crystal, method, longitudinal speed of sound in a polycrystal [km/s], transverse speed of sound in a polycrystal [km/s], elastic Debye temperature [K], experiment
rock-salt vanadium nitride, GFN1-xTB (tight binding), 5.838, 2.681, 443.7, "Debye temperature 420 K (B1, calorimetric, computed per mole of metal atoms only, low-temperature specific heat)"